According to LDA, HfFeS₂ (hafnium iron sulfide) (space group P3̄1m) (remark: not the ground state; doubtful: it includes the strain energy of another functional's geometry) has an E_mix (ref. HfS and FeS, both P63/mmc) of 186.8 meV per atom.
According to rSCAN, HfFe₅S₆ (hafnium iron sulfide) (space group P3̄1m) (remark: not the ground state; doubtful: it includes the strain energy of another functional's geometry) has an E_mix (ref. HfS and FeS, both P63/mmc) of -73.12 meV per atom.